formula & case & theory & remark & result \\
\hline
pristine W(110) & reaction SiH3(NSi2H6) → SiH3* + NSi2H6* at a full inhibitor layer of aniline (bound by aniline → C6H6N* + ½ H2; 2.7 per nm²), surface cell area 1.48 nm², p = 10 Pa & transition-state theory on optB88-vdW//r2SCAN+rVV10 & not checked against measurements; an unconfirmed saddle; other bonds change too; the true top may be higher; with estimated vibrations & log10 of the rate constant of the reaction from the adsorbed state in s⁻¹ (250 °C) 6.2; log10 of the reverse rate constant in s⁻¹ (250 °C) 9.5; log10 of the forward rate per site in s⁻¹, ignoring the reverse reaction (250 °C) 1.0 \\
product state of O-H* + Ru(C₆H₆)(chd) → O-Ru(C₆H₆)(chd·H)* on a-HfO₂ at 6.7 OH nm⁻² & reaction Ru(C6H6)(chd·H)* + H2 → Ru(chd·H)(H2)* + C6H6 (with the co-reactant's H-H bond parted), surface cell area 1.19 nm², p = 10 Pa & transition-state theory on ωB97M-V//r2SCAN+rVV10 & not checked against measurements; a lower path may exist; a structure isn't fully relaxed; one patch of a glass that a learned potential made; the saddle may be that of another motion; with estimated vibrations & log10 of the rate constant of the reaction from the adsorbed state in s⁻¹ (250 °C) -3.9 \\
a-SiO₂ (4.1 OH/nm²) & reaction Mo(CO)6 → Mo(CO)5* + CO at a full inhibitor layer of octylphosphonic acid (bound by OctPO3H2 + OH* → PC8H18O3* + H2O; 4.1 per nm²), less one molecule per cell,, surface cell area 1.45 nm², p = 10 Pa & transition-state theory on HSE06-D3(BJ)//r2SCAN+rVV10 & not checked against measurements; an unconfirmed saddle; one patch of a glass that a learned potential made; the reference layer relaxed to a lower form; the slab has a lower form; with estimated vibrations & log10 of the rate constant of the reaction from the adsorbed state in s⁻¹ (250 °C) -7.7 \\
pristine Ru(0001) & reaction Hf(NEtMe)4 → Hf(NEtMe)3* + NEtMe* (Hf(NEtMe)4 = tetrakis(ethylmethylamido)hafnium) at a full inhibitor layer of pyridine (bound by pyridine → pyridine*; 2.5 per nm²), surface cell area 1.57 nm², p = 10 Pa & transition-state theory on r2SCAN+rVV10 & not checked against measurements; an unconfirmed saddle; the inhibitors move aside, over an unknown barrier; with estimated vibrations & log10 of the rate constant of the reaction from the adsorbed state in s⁻¹ (250 °C) -1.5 \\
clean TiN(100) surface & reaction AlH3(NMe3) → AlH2(NMe3)* + H* (AlH3(NMe3) = trihydrido(trimethylamine)aluminium), surface cell area 1.16 nm², p = 10 Pa & transition-state theory on optB88-vdW//r2SCAN+rVV10 & r2SCAN+rVV10 missed its lab check on sticking probabilities; its electronic state is in doubt; with estimated vibrations & log10 of the rate constant of the reaction from the adsorbed state in s⁻¹ (250 °C) 0.8 \\
pristine Cu(111) & reaction Ru(tmm)(CO)3 → Ru(tmm)(CO)2* + CO* (Ru(tmm)(CO)3 = tricarbonyl(trimethylenemethane)ruthenium) at a full inhibitor layer of benzotriazole (bound by benzotriazole → C6H4N3* + ½ H2; 4.7 per nm²), less one molecule per cell,, surface cell area 1.48 nm², p = 10 Pa & transition-state theory on rev-vdW-DF2//r2SCAN+rVV10 & not checked against measurements; the inhibitors move aside, over an unknown barrier; with estimated vibrations & log10 of the rate constant of the reaction from the adsorbed state in s⁻¹ (250 °C) -10.0 \\